Calculated properties

Formula; Symmetry; Case; Functional; Remark; Isotropic ¹⁰¹Ru hyperfine coupling a [MHz]; Axial ¹⁰¹Ru hyperfine coupling b (A∥ = a + 2b) [MHz]
bixbyite In2O3; Ia-3; Ru on In's site, charge +1, spin 1, on the In site with 6 O at a mean 2.18 Å, about Ci symmetry, nucleus: Ru with 6 O at 1.97 to 2.05 Å, part of the defect and with the most spin; r2SCAN on HSE06 geometries; "transition-metal guests' couplings missed their lab check; the orbital term is left out, and may be large"; 80.2; -16.0